DFT results

Q: What does r2SCAN+rVV10 give for the (01-12) surface of Sr3TeS2 (P-3m1)?
A: The surface energy is 0.5 J/m².

Q: What does r2SCAN+rVV10 give for the orthorhombic ErRbSe3Zn(011) surface (#63)?
A: The surface energy is 0.5 J/m².

Q: What does r2SCAN+rVV10 give for the rhombohedral N4Sc5(0001) surface (#166)?
A: The surface energy is 1.9 J/m².

Task: estimate the DFT (r2SCAN) result for the tetragonal Pt8Zn(211) surface (#139).
Answer: surface energy 1.9 J/m²

Task: estimate the DFT (r2SCAN) result for the monoclinic Be3CdSe4(10-1) surface (#4).
Answer: surface energy 0.4 J/m²

Q: What does DFT (r2SCAN) give for the cubic Hg2O7Ta2(211) surface (#227)?
A: The surface energy is 1.3 J/m².

Q: What does DFT (r2SCAN) give for the (110) surface of Y2MgCu2 (P4/mbm)?
A: The surface energy is 1.2 J/m².

Q: What does DFT (r2SCAN) give for the tetragonal IrRu2W(110) surface (#123)?
A: The surface energy is 3.2 J/m².

Q: What does DFT (r2SCAN) give for the trigonal Al2O6Te(11-20) surface (#150)?
A: The surface energy is 1.4 J/m².

Task: estimate the DFT (r2SCAN) result for the monoclinic AlLiMgS4Zn(010) surface (#7).
Answer: surface energy 0.6 J/m²

Q: What does DFT-LDA give for the monoclinic AsGa2Ge9Ta6(10-1) surface (#5)?
A: The surface energy is 1.8 J/m².

Q: What does DFT (r2SCAN) give for the tetragonal Ge3Ti4W(411) surface (#140)?
A: The surface energy is 2.1 J/m².

Task: estimate the DFT (r2SCAN) result for the rhombohedral CaO3Po(01-15) surface (#161).
Answer: surface energy 0.8 J/m²

Task: estimate the DFT (r2SCAN) result for the tetragonal VW4(215) surface (#139).
Answer: surface energy 3.7 J/m²

Q: What does DFT (r2SCAN) give for the monoclinic BaO7Ti3(111) surface (#15)?
A: The surface energy is 0.9 J/m².

Task: estimate the r2SCAN+rVV10 result for the monoclinic Cd12Hg5S12Se6Sn(010) surface (#8).
Answer: surface energy 0.3 J/m²

Q: What does r2SCAN+rVV10 give for the hexagonal Na2Se2(10-11) surface (#194)?
A: The surface energy is 0.4 J/m².

Task: estimate the DFT (r2SCAN) result for the orthorhombic CuMnS2(120) surface (#33).
Answer: surface energy 0.5 J/m²

Q: What does DFT (r2SCAN) give for the monoclinic Ba24I29LiSb6(100) surface (#8)?
A: The surface energy is 0.1 J/m².

Task: estimate the DFT (r2SCAN) result for the rhombohedral Nb2Ni6P11Re4S2(0001) surface (#160) (spin polarization neglected).
Answer: surface energy 0.1 J/m²

Q: What does DFT (r2SCAN) give for the tetragonal BaGaNiO(110) surface (#129) (spin polarization neglected)?
A: The surface energy is 0.9 J/m².

Task: estimate the DFT (r2SCAN) result for the orthorhombic LaNiRu(103) surface (#74).
Answer: surface energy 1.4 J/m²

Q: What does DFT (r2SCAN) give for the (11-23) surface of YRh2 (P63/mmc)?
A: The surface energy is 1.9 J/m².

Task: estimate the r2SCAN+rVV10 result for the monoclinic In6IrLi9MgPd7(10-2) surface (#3).
Answer: surface energy 1.1 J/m²